First-principles data

MgZnSnSe₄ [I4̄] (calculated at 600 K) was studied in r2SCAN+rVV10, where its lattice thermal conductivity equals 2.3 W/(m K), its isotopically pure lattice thermal conductivity equals 2.3 W/(m K), its lattice thermal conductivity in 100 nm grains equals 1.6 W/(m K), its lattice thermal diffusivity equals 1.5 mm²/s, its isochoric heat capacity equals 1.55 MJ/(m³ K) and its heat capacity weighted anharmonic linewidth percent of frequency equals 2.9.
Within r2SCAN meta-GGA, LuInO₃ [P6₃cm] (calculated at 600 K) is found to have a lattice thermal conductivity (a) of 4.3 W/(m K), a lattice thermal conductivity (b) of 4.3 W/(m K) and a lattice thermal conductivity (c) of 5.2 W/(m K).